compound	system	theory	remark	result
clean (001) surface of C54-TiSi2	reaction C5H4N* + H2O → pyridine + OH* at a full inhibitor layer of pyridine (bound by pyridine → C5H4N* + H*; 3.8 per nm²), 1.57 nm² cell, gas at 10 Pa	transition-state theory on rev-vdW-DF2//r2SCAN+rVV10	r2SCAN+rVV10 missed its lab check on layers' densities and losses; other bonds change too; the slab has a lower form	log10 of the reverse rate constant in s⁻¹ (250 °C) -5.5; Arrhenius activation energy of desorption of the gaseous product (250 °C) 1.32 eV; log10 of the rate constant of desorption of the gaseous product in s⁻¹ (250 °C) 4.3
bare W(110)	reaction Si(OH)(OtBu)3 → Si(OH)(OtBu)2* + OtBu* (Si(OH)(OtBu)3 = tris(tert-butoxy)(hydroxy)silane) at a full inhibitor layer of butanethiol (bound by BuSH → C4H9S* + ½ H2; 6.1 per nm²), 1.48 nm² cell	r2SCAN+rVV10	not checked against measurements; a surface atom is drawn up, over an unknown barrier; from a constrained structure, not a true saddle	transition-state energy (relative to the separated reactants) 12.63 eV; activation barrier (from the adsorbed state) 13.27 eV; shift of the transition-state energy by the inhibitor (inhibited less uninhibited surface, each at its best site) 14.50 eV
a-HfO2 (6.7 OH/nm²)	reaction O-H* + Hf(OiPr)4 → O-Hf(OiPr)3* + iPrOH (Hf(OiPr)4 = tetraisopropoxohafnium) at a full inhibitor layer of aniline (bound by aniline + OH* → C6H6N* + H2O; 4.2 per nm²), 1.19 nm² cell, gas at 10 Pa	transition-state theory on HSE06-D3(BJ)//r2SCAN+rVV10	not checked against measurements; a surface atom is drawn up, over an unknown barrier; an unconfirmed saddle; crowded by its periodic images; one patch of a glass that a learned potential made; with estimated vibrations	log10 of the rate constant of the reaction from the adsorbed state in s⁻¹ (250 °C) -6.3
bare Cu(111) surface	reaction HfCl4 → HfCl3* + Cl* at a full inhibitor layer of thiophene (bound by thiophene → C4H3S* + ½ H2; 4.7 per nm²), 1.48 nm² cell	r2SCAN+rVV10	the inhibitors move aside, over an unknown barrier	reacting Hf-Cl distance at the transition state 3.69 Å; reacting Cl-Cu distance at the transition state 2.22 Å
TiN (100), bare	reaction Ru(EtCp)(NC4H4) → C11H12NRu* + H* (by C-H scission, on the surface's metal atoms; Ru(EtCp)(NC4H4) = (ethylcyclopentadienyl)(pyrrolyl)ruthenium) at a full inhibitor layer of aniline (bound by aniline → C6H6N* + ½ H2; 4.5 per nm²), 1.78 nm² cell, gas at 10 Pa	transition-state theory on r2SCAN+rVV10	not checked against measurements; from a constrained structure, not a true saddle; its electronic state is in doubt; the final products' energy is unknown; the inhibitors move aside, over an unknown barrier; with estimated vibrations	log10 of the net rate per site in s⁻¹, ignoring competing reactions (150 °C) -49.3; log10 of the net rate per site in s⁻¹, ignoring competing reactions (250 °C) -40.1; log10 of the net rate per site in s⁻¹, ignoring competing reactions (350 °C) -33.8
bare Pt(111)	reaction C6H9* + H2O → hexyne + OH* at a full inhibitor layer of 3-hexyne (bound by hexyne → C6H9* + ½ H2; 3.0 per nm²), 1.67 nm² cell, gas at 10 Pa	transition-state theory on r2SCAN+rVV10	this method missed its lab check on layers' densities and losses; the loss may only thin the layer	log10 of the net rate per site in s⁻¹, ignoring competing reactions (150 °C) -21.6; log10 of the net rate per site in s⁻¹, ignoring competing reactions (250 °C) -15.6; log10 of the net rate per site in s⁻¹, ignoring competing reactions (350 °C) -11.6; log10 of the net rate per site in s⁻¹, ignoring competing reactions (450 °C) -9.0
Ru(0001) capped with a disordered RuO2 layer bearing 3.8 OH/nm² (ruthenium native-oxide model) vs. amorphous SiO2 with 4.1 OH/nm²	initial uptake of bis(tert-butylimido)bis(dimethylamido)molybdenum with no inhibitor, precursor at 10 Pa	transition-state theory on optB88-vdW//r2SCAN+rVV10 (no better than guessing on published processes)	r2SCAN+rVV10 missed its lab check on sticking probabilities; first steps on ideal surfaces, not a film's selectivity; one patch of a glass that a learned potential made; the slab has a lower form; this approach missed its lab check on selectivity; uptake on SiO2 may be too high; uptake on oxidised Ru may be too high	log10 of the uptake rate on oxidised Ru over that on SiO2 (150 °C) 0.0; log10 of the uptake rate on oxidised Ru over that on SiO2 (250 °C) 0.0; log10 of the uptake rate on oxidised Ru over that on SiO2 (350 °C) 0.0
bare Ru(0001) surface	reaction Hf(NMe2)4 → Hf(NMe2)3* + NMe2* (Hf(NMe2)4 = tetrakis(dimethylamido)hafnium) at a full inhibitor layer of 1,3-diisopropylimidazol-2-ylidene (bound by IiPr → C9H15N2* + ½ H2; 1.9 per nm²), 1.57 nm² cell	rev-vdW-DF2//r2SCAN+rVV10	not checked against measurements; from a constrained structure, not a true saddle	transition-state energy (relative to the separated reactants) 4.30 eV; activation barrier (from the adsorbed state) 4.93 eV; shift of the transition-state energy by the inhibitor (inhibited less uninhibited surface, each at its best site) 6.85 eV
Cu2O(100) with 5.6 bridging OH per nm² (a model of copper's native oxide), carrying the product of Ru(cymene)(chd) → C16H21Ru* + H* (by C-H scission, and then H2O leaves to the gas, taking the surface's OH with it)	reaction Ru(cymene)(C6H7)* + H2 → Ru(C6H7)(H2)* + cymene (with the co-reactant's H-H bond parted), 1.43 nm² cell	rev-vdW-DF2//r2SCAN+rVV10	not checked against measurements; the precursor's own reaction is doubtful	reaction energy (from the separated reactants to the separated products) 1.62 eV
amorphous MoO3 with 4.1 OH per nm² (a model of molybdenum's native oxide), carrying the product of O-H* + Ru(acac)2(CO)2 → O-Ru(acac)(CO)2* + Hacac	H2 adsorbed, 1.46 nm² cell	transition-state theory on rev-vdW-DF2//r2SCAN+rVV10	not checked against measurements; one patch of a glass that a learned potential made; the precursor's own reaction is doubtful	log10 of the rate constant of molecular desorption in s⁻¹ (250 °C) 13.0; log10 of the rate constant of molecular desorption in s⁻¹ (350 °C) 12.9; log10 of the rate constant of molecular desorption in s⁻¹ (450 °C) 12.8
amorphous SiO2 with 4.1 OH per nm², carrying the product of O-H* + Mo(PhEt)2 → O-Mo(PhEt)(PhEt·H)*	reaction Mo(PhEt)(PhEt·H)* + H2 → Mo(PhEt·H)(H2)* + PhEt (with the co-reactant's H-H bond parted), 1.45 nm² cell, gas at 10 Pa	transition-state theory on HSE06-D3(BJ)//r2SCAN+rVV10	not checked against measurements; a lower path may exist; one patch of a glass that a learned potential made; the precursor's own reaction is doubtful; the slab has a lower form	log10 of the rate constant of the reaction from the adsorbed state in s⁻¹ (250 °C) 1.1
non-crystalline RuO2 skin on Ru(0001) carrying 3.8 OH groups per nm² (native oxide of ruthenium, modelled)	bis(ethylcyclopentadienyl)ruthenium adsorbed on a full inhibitor layer of butylphosphonic acid (bound by BuPO3H2 + OH* → PC4H10O3* + H2O; 3.8 per nm²), less one molecule per cell,, 1.57 nm² cell	transition-state theory on optB88-vdW//r2SCAN+rVV10	not checked against measurements; its electronic state is in doubt; one patch of a glass that a learned potential made; the reference layer relaxed to a lower form; with estimated vibrations	Arrhenius activation energy of molecular desorption (250 °C) 1.13 eV; log10 of the rate constant of molecular desorption in s⁻¹ (150 °C) 4.7; log10 of the rate constant of molecular desorption in s⁻¹ (250 °C) 7.3; log10 of the rate constant of molecular desorption in s⁻¹ (350 °C) 9.1
Ge(100)-(2×1), with one H on each dimer atom	reaction Ge-H* + SiCl4 → Ge-Cl* + SiHCl3, 1.28 nm² cell, gas at 10 Pa	transition-state theory on HSE06-D3(BJ)//r2SCAN+rVV10	r2SCAN+rVV10 missed its lab check on sticking probabilities	Arrhenius activation energy of the reaction from the adsorbed state (250 °C) 1.44 eV; log10 of the rate constant of the reaction from the adsorbed state in s⁻¹ (250 °C) -1.7; log10 of the reverse rate constant in s⁻¹ (250 °C) -1.0; log10 of the reaction probability per collision (250 °C) -13.6
bare amorphous Al2O3 surface	reaction [C6H5N]H* + Ru(EtCp)2 → [C6H5N]Ru(EtCp)* + EtCpH (Ru(EtCp)2 = bis(ethylcyclopentadienyl)ruthenium) at a full inhibitor layer of aniline (bound by aniline → C6H6N* + H*; 2.7 per nm²), 1.11 nm² cell	r2SCAN+rVV10	not checked against measurements; one patch of a glass that a learned potential made	reaction energy (from the separated reactants to the adsorbed products) 1.21 eV
amorphous WO3 with 4.1 OH per nm² (a model of tungsten's native oxide)	reaction [C2H3O2]* + MoCl5 → Cl* + [C2H3O2]MoCl4 at a full inhibitor layer of acetic acid (bound by AcOH + OH* → C2H3O2* + H2O; 3.4 per nm²), 1.46 nm² cell, gas at 10 Pa	transition-state theory on HSE06-D3(BJ)//r2SCAN+rVV10	not checked against measurements; from a constrained structure, not a true saddle; one patch of a glass that a learned potential made; with estimated vibrations	log10 of the net rate per site in s⁻¹, ignoring competing reactions (250 °C) -9.2; log10 of the net rate per site in s⁻¹, ignoring competing reactions (400 °C) -7.4; log10 of the net rate per site in s⁻¹, ignoring competing reactions (550 °C) -6.3
monoclinic ZrO2(-111), hydroxylated (4.5 bridging OH per nm²)	reaction O-H* + Zr(NMe2)4 → O-Zr(NMe2)3* + HNMe2 (Zr(NMe2)4 = tetrakis(dimethylamido)zirconium) at a full inhibitor layer of butanethiol (bound by BuSH + OH* → C4H9S* + H2O; 3.0 per nm²), 1.33 nm² cell	r2SCAN+rVV10	not checked against measurements; an unconfirmed saddle; other bonds change too; the true top may be higher	transition-state energy (relative to the separated reactants) -1.11 eV; shift of the transition-state energy by the inhibitor (inhibited less uninhibited surface, each at its best site) 1.47 eV